Computed values

crystal; method; remark; surface reaction energy ΔE, each adsorbate in its own cell [eV]
the reaction CH2C(CH)CH2* + O* → CH2C(C)CH2* + OH* on Ru(10-11); r2SCAN+rVV10//rev-vdW-DF2; not checked against measurements; -0.05
surface reaction MoO(C6H6)_ads → Mo(C6H6)_ads + O_ads on single-crystal Mo(111); optB88-vdW//rev-vdW-DF2; this method puts whole depositions too far uphill; -0.05